{"compound": "In4AgNi5CoPd", "space_group": "Pmm2", "method": "GGA-PBE", "mean distance from Co to its 10 nearest neighbours [Å]": 2.640}